{"compound": "a 3-layer stack of WSe2 in AbA BcB AbA stacking", "system": "sites lettered from the bottom, anions in capitals, doped by two symmetric gates, carriers at 300 K, atoms held fixed", "method": "rev-vdW-DF2", "remark": "not checked against measurements", "proportion of carriers residing in layer 1 from the bottom for a total sheet hole density of 3×10¹³ cm⁻²": 0.23, "proportion of carriers residing in layer 2 from the bottom for a total sheet hole density of 3×10¹³ cm⁻²": 0.54, "proportion of carriers residing in layer 3 from the bottom for a total sheet hole density of 3×10¹³ cm⁻²": 0.23, "proportion of carriers residing in layer 1 from the bottom for a total sheet hole density of 1×10¹³ cm⁻²": 0.20, "proportion of carriers residing in layer 2 from the bottom for a total sheet hole density of 1×10¹³ cm⁻²": 0.59, "proportion of carriers residing in layer 3 from the bottom for a total sheet hole density of 1×10¹³ cm⁻²": 0.20}
{"compound": "a 4-layer stack of H-MoTe2 in AbA BcB CaC AbA stacking", "system": "sites lettered from the bottom, anions in capitals, doped by two symmetric gates, carriers at 300 K, atoms held fixed", "method": "rev-vdW-DF2", "remark": "not checked against measurements", "proportion of carriers residing in layer 1 from the bottom for a total sheet hole density of 3×10¹³ cm⁻²": 0.17, "proportion of carriers residing in layer 2 from the bottom for a total sheet hole density of 3×10¹³ cm⁻²": 0.18, "proportion of carriers residing in layer 3 from the bottom for a total sheet hole density of 3×10¹³ cm⁻²": 0.24, "proportion of carriers residing in layer 4 from the bottom for a total sheet hole density of 3×10¹³ cm⁻²": 0.41, "proportion of carriers residing in layer 1 from the bottom for a total sheet hole density of 1×10¹³ cm⁻²": 0.05, "proportion of carriers residing in layer 2 from the bottom for a total sheet hole density of 1×10¹³ cm⁻²": 0.15}
{"compound": "antiparallel HfSe₂ homobilayer with the stacking sequence AbC AcB", "system": "notation starts at the bottom, capitals mark anions, charge added by symmetric dual gating, carriers thermalized at 300 K, structure kept fixed", "method": "DFT (LDA)", "remark": "not checked against measurements", "proportion of carriers residing in layer 1 from the bottom for a total sheet hole density of 3×10¹³ cm⁻²": 0.60, "proportion of carriers residing in layer 2 from the bottom for a total sheet hole density of 3×10¹³ cm⁻²": 0.40, "proportion of carriers residing in layer 1 from the bottom for a total sheet hole density of 1×10¹³ cm⁻²": 0.70, "proportion of carriers residing in layer 2 from the bottom for a total sheet hole density of 1×10¹³ cm⁻²": 0.30, "proportion of carriers residing in layer 1 from the bottom for a total sheet hole density of 0.3×10¹³ cm⁻²": 0.77, "proportion of carriers residing in layer 2 from the bottom for a total sheet hole density of 0.3×10¹³ cm⁻²": 0.23}
{"compound": "4-layer stack of InSe in AbbA BccB AbbA BccB stacking", "system": "notation starts at the bottom, capitals mark anions, charge added by symmetric dual gating, carriers thermalized at 300 K, structure kept fixed", "method": "DFT (LDA)", "remark": "not checked against measurements", "proportion of carriers residing in layer 1 from the bottom for a total sheet hole density of 3×10¹³ cm⁻²": 0.18, "proportion of carriers residing in layer 2 from the bottom for a total sheet hole density of 3×10¹³ cm⁻²": 0.31, "proportion of carriers residing in layer 3 from the bottom for a total sheet hole density of 3×10¹³ cm⁻²": 0.32, "proportion of carriers residing in layer 4 from the bottom for a total sheet hole density of 3×10¹³ cm⁻²": 0.19, "proportion of carriers residing in layer 1 from the bottom for a total sheet hole density of 1×10¹³ cm⁻²": 0.16, "proportion of carriers residing in layer 2 from the bottom for a total sheet hole density of 1×10¹³ cm⁻²": 0.33}
{"compound": "MoS₂ (4 layers, stacked AbA BcB CaC AbA)", "system": "notation starts at the bottom, capitals mark anions, charge added by symmetric dual gating, carriers thermalized at 300 K, structure kept fixed", "method": "DFT (LDA)", "remark": "not checked against measurements", "proportion of carriers residing in layer 1 from the bottom for a total sheet hole density of 3×10¹³ cm⁻²": 0.08, "proportion of carriers residing in layer 2 from the bottom for a total sheet hole density of 3×10¹³ cm⁻²": 0.27, "proportion of carriers residing in layer 3 from the bottom for a total sheet hole density of 3×10¹³ cm⁻²": 0.42, "proportion of carriers residing in layer 4 from the bottom for a total sheet hole density of 3×10¹³ cm⁻²": 0.23, "proportion of carriers residing in layer 1 from the bottom for a total sheet hole density of 1×10¹³ cm⁻²": 0.04, "proportion of carriers residing in layer 2 from the bottom for a total sheet hole density of 1×10¹³ cm⁻²": 0.25}
{"compound": "antiparallel SnS₂ homobilayer with the stacking sequence AbC AcB", "system": "notation starts at the bottom, capitals mark anions, charge added by symmetric dual gating, carriers thermalized at 300 K, structure kept fixed", "method": "r2SCAN+rVV10", "remark": "not checked against measurements", "proportion of carriers residing in layer 1 from the bottom for a total sheet hole density of 3×10¹³ cm⁻²": 0.51, "proportion of carriers residing in layer 2 from the bottom for a total sheet hole density of 3×10¹³ cm⁻²": 0.49, "proportion of carriers residing in layer 1 from the bottom for a total sheet hole density of 1×10¹³ cm⁻²": 0.52, "proportion of carriers residing in layer 2 from the bottom for a total sheet hole density of 1×10¹³ cm⁻²": 0.48, "proportion of carriers residing in layer 1 from the bottom for a total sheet hole density of 0.3×10¹³ cm⁻²": 0.53, "proportion of carriers residing in layer 2 from the bottom for a total sheet hole density of 0.3×10¹³ cm⁻²": 0.47}
{"compound": "bilayer MoSSe with the S–S interface (Se–Mo–S/S–Mo–Se) and AbA BcB stacking", "system": "notation starts at the bottom, capitals mark anions, charge added by symmetric dual gating, carriers thermalized at 300 K, structure kept fixed", "method": "r2SCAN+rVV10", "remark": "not checked against measurements", "proportion of carriers residing in layer 1 from the bottom for a total sheet hole density of 3×10¹³ cm⁻²": 0.47, "proportion of carriers residing in layer 2 from the bottom for a total sheet hole density of 3×10¹³ cm⁻²": 0.53, "proportion of carriers residing in layer 1 from the bottom for a total sheet hole density of 1×10¹³ cm⁻²": 0.47, "proportion of carriers residing in layer 2 from the bottom for a total sheet hole density of 1×10¹³ cm⁻²": 0.53, "proportion of carriers residing in layer 1 from the bottom for a total sheet hole density of 0.3×10¹³ cm⁻²": 0.47, "proportion of carriers residing in layer 2 from the bottom for a total sheet hole density of 0.3×10¹³ cm⁻²": 0.53}
{"compound": "parallel-stacked bilayer GaSe in the AbbA BccB configuration", "system": "notation starts at the bottom, capitals mark anions, charge added by symmetric dual gating, carriers thermalized at 300 K, structure kept fixed", "method": "DFT (LDA)", "remark": "not checked against measurements", "proportion of carriers residing in layer 1 from the bottom for a total sheet hole density of 3×10¹³ cm⁻²": 0.49, "proportion of carriers residing in layer 2 from the bottom for a total sheet hole density of 3×10¹³ cm⁻²": 0.51, "proportion of carriers residing in layer 1 from the bottom for a total sheet hole density of 1×10¹³ cm⁻²": 0.49, "proportion of carriers residing in layer 2 from the bottom for a total sheet hole density of 1×10¹³ cm⁻²": 0.51, "proportion of carriers residing in layer 1 from the bottom for a total sheet hole density of 0.3×10¹³ cm⁻²": 0.49, "proportion of carriers residing in layer 2 from the bottom for a total sheet hole density of 0.3×10¹³ cm⁻²": 0.51}
{"compound": "2-QL In₂S₃ film (α-In₂Se₃ prototype) with AcBbA–BcCaB stacking and a tetrahedral–tetrahedral interface", "system": "notation starts at the bottom, capitals mark anions, charge added by symmetric dual gating, carriers thermalized at 300 K, structure kept fixed", "method": "rev-vdW-DF2", "remark": "not checked against measurements", "proportion of carriers residing in layer 1 from the bottom for a total sheet hole density of 3×10¹³ cm⁻²": 0.51, "proportion of carriers residing in layer 2 from the bottom for a total sheet hole density of 3×10¹³ cm⁻²": 0.49, "proportion of carriers residing in layer 1 from the bottom for a total sheet hole density of 1×10¹³ cm⁻²": 0.52, "proportion of carriers residing in layer 2 from the bottom for a total sheet hole density of 1×10¹³ cm⁻²": 0.48, "proportion of carriers residing in layer 1 from the bottom for a total sheet hole density of 0.3×10¹³ cm⁻²": 0.55, "proportion of carriers residing in layer 2 from the bottom for a total sheet hole density of 0.3×10¹³ cm⁻²": 0.45}
{"compound": "monolayer α-In₂Se₃ (tetrahedral side down) atop monolayer α-In₂Se₃ (tetrahedral side up) in the AcBbA BcCaB arrangement", "system": "notation starts at the bottom, capitals mark anions, charge added by symmetric dual gating, carriers thermalized at 300 K, structure kept fixed", "method": "rev-vdW-DF2", "remark": "not checked against measurements", "proportion of carriers residing in layer 1 from the bottom for a total sheet hole density of 3×10¹³ cm⁻²": 0.49, "proportion of carriers residing in layer 2 from the bottom for a total sheet hole density of 3×10¹³ cm⁻²": 0.51, "proportion of carriers residing in layer 1 from the bottom for a total sheet hole density of 1×10¹³ cm⁻²": 0.47, "proportion of carriers residing in layer 2 from the bottom for a total sheet hole density of 1×10¹³ cm⁻²": 0.53, "proportion of carriers residing in layer 1 from the bottom for a total sheet hole density of 0.3×10¹³ cm⁻²": 0.44, "proportion of carriers residing in layer 2 from the bottom for a total sheet hole density of 0.3×10¹³ cm⁻²": 0.56}
{"compound": "antiparallel PtS₂ homobilayer with the stacking sequence AbC AcB", "system": "notation starts at the bottom, capitals mark anions, charge added by symmetric dual gating, carriers thermalized at 300 K, structure kept fixed", "method": "DFT (LDA)", "remark": "not checked against measurements", "proportion of carriers residing in layer 1 from the bottom for a total sheet hole density of 3×10¹³ cm⁻²": 0.55, "proportion of carriers residing in layer 2 from the bottom for a total sheet hole density of 3×10¹³ cm⁻²": 0.45, "proportion of carriers residing in layer 1 from the bottom for a total sheet hole density of 1×10¹³ cm⁻²": 0.55, "proportion of carriers residing in layer 2 from the bottom for a total sheet hole density of 1×10¹³ cm⁻²": 0.45, "proportion of carriers residing in layer 1 from the bottom for a total sheet hole density of 0.3×10¹³ cm⁻²": 0.55, "proportion of carriers residing in layer 2 from the bottom for a total sheet hole density of 0.3×10¹³ cm⁻²": 0.45}
{"compound": "few-layer WS₂ (N = 3) with an AbA-BcB-CaC stacking pattern", "system": "notation starts at the bottom, capitals mark anions, charge added by symmetric dual gating, carriers thermalized at 300 K, structure kept fixed", "method": "rev-vdW-DF2 with spin-orbit coupling", "remark": "not checked against measurements", "proportion of carriers residing in layer 1 from the bottom for a total sheet hole density of 3×10¹³ cm⁻²": 0.19, "proportion of carriers residing in layer 2 from the bottom for a total sheet hole density of 3×10¹³ cm⁻²": 0.51, "proportion of carriers residing in layer 3 from the bottom for a total sheet hole density of 3×10¹³ cm⁻²": 0.30, "proportion of carriers residing in layer 1 from the bottom for a total sheet hole density of 1×10¹³ cm⁻²": 0.16, "proportion of carriers residing in layer 2 from the bottom for a total sheet hole density of 1×10¹³ cm⁻²": 0.55, "proportion of carriers residing in layer 3 from the bottom for a total sheet hole density of 1×10¹³ cm⁻²": 0.28}
{"compound": "AbA-BcB stacking configuration of an R-type WS₂-on-MoS₂ bilayer", "system": "planes listed from the bottom, A/B/C for anions, layers strained to share one in-plane unit cell, doped via symmetric top and back gates, Fermi-Dirac smearing of 300 K, atomic coordinates frozen", "method": "rev-vdW-DF2", "remark": "not checked against measurements", "proportion of carriers residing in layer 1 from the bottom for a total sheet hole density of 3×10¹³ cm⁻²": 0.41, "proportion of carriers residing in layer 2 from the bottom for a total sheet hole density of 3×10¹³ cm⁻²": 0.59, "proportion of carriers residing in layer 1 from the bottom for a total sheet hole density of 1×10¹³ cm⁻²": 0.40, "proportion of carriers residing in layer 2 from the bottom for a total sheet hole density of 1×10¹³ cm⁻²": 0.60, "proportion of carriers residing in layer 1 from the bottom for a total sheet hole density of 0.3×10¹³ cm⁻²": 0.39, "proportion of carriers residing in layer 2 from the bottom for a total sheet hole density of 0.3×10¹³ cm⁻²": 0.61}
{"compound": "3-layer stack of BN in Ab Bc Ca stacking", "system": "notation starts at the bottom, capitals mark anions, charge added by symmetric dual gating, carriers thermalized at 300 K, structure kept fixed", "method": "rev-vdW-DF2 with spin-orbit coupling", "remark": "not checked against measurements", "proportion of carriers residing in layer 1 from the bottom for a total sheet hole density of 3×10¹³ cm⁻²": 0.60, "proportion of carriers residing in layer 2 from the bottom for a total sheet hole density of 3×10¹³ cm⁻²": 0.18, "proportion of carriers residing in layer 3 from the bottom for a total sheet hole density of 3×10¹³ cm⁻²": 0.22, "proportion of carriers residing in layer 1 from the bottom for a total sheet hole density of 1×10¹³ cm⁻²": 0.80, "proportion of carriers residing in layer 2 from the bottom for a total sheet hole density of 1×10¹³ cm⁻²": 0.16, "proportion of carriers residing in layer 3 from the bottom for a total sheet hole density of 1×10¹³ cm⁻²": 0.04}